CsCl-type thallium monoiodide, neutral native I interstitial, 32-site supercell, μ_I at the I-rich limit / revTPSS (remark: doubtful: it includes the strain energy of another functional's geometry) / defect formation energy 1.32 eV
SnSi2(010) surface in Imm2, 6.2 Å thick hydrogen-passivated film / PBE / slab thickness between the outermost non-H nuclei 4.040 Å / closest contact distance among atoms other than hydrogen 2.360 Å